At the PET-MAD-S 1.6 (machine-learned potential) level, NaCu2SbS4 (space group I-42m) (remark: without LO-TO splitting) shows a highest Γ-point phonon frequency of 346 cm⁻¹.
According to PBEsol, Ba2MgHgO4 (space group P2/m) (remark: without LO-TO splitting) has a highest Γ-point phonon frequency of 773 cm⁻¹.
According to PBEsol, MgIr8 (space group I4/mmm, no. 139) has a cell volume per atom of 14.2 Å³/atom.
According to PBEsol, CuZnInSe3 (space group Cm, no. 8) has a cell volume per atom of 23.6 Å³/atom.